First-principles data

* wurtzite GaN with In on 8.33% of the cation sites, (0001) film at -1% biaxial strain, one quasi-random Ga44In4N48 cell: DFT-PBEsol (remark: not checked against measurements) longitudinal sound speed along c at open circuit 7.83 km/s
* wurtzite GaN with Lu on 16.7% of the cation sites, (0001) film at -3% biaxial strain, one quasi-random Ga40Lu8N48 cell: DFT-PBEsol (remark: not checked against measurements) longitudinal sound speed along c at open circuit 6.91 km/s